With PET-MAD-S 1.6 (machine-learned potential), we obtain for LaMgAg2In2 (P-3m1) (remark: without LO-TO splitting) a maximum zone-center phonon frequency (no LO-TO splitting) of 184 cm⁻¹. Calculations on BaSrCrTaO6 (No. 216) (at 4 GPa) with PBEsol (remark: not the ground state; without LO-TO splitting) yield a maximum zone-center phonon frequency (no LO-TO splitting) of 834 cm⁻¹.